DFT results

Crystal  Space group  System  Method  Remark  Highest phonon wavenumber at q = 0 (without LO–TO splitting) [cm⁻¹]
Cr₄NbHf  F4̄3m, cubic  +3% biaxial strain in the (110) plane, other dimensions held  PBEsol  without LO-TO splitting  350
chalcopyrite zinc tin antimonide  -  +0.75% biaxial strain in the (110) plane  r2SCAN  without LO-TO splitting  195
RhTiSc  P6̄2m, hexagonal  -  HSE06  without LO-TO splitting  312
Li3TaO4  I-42m  -  PBEsol  without LO-TO splitting  826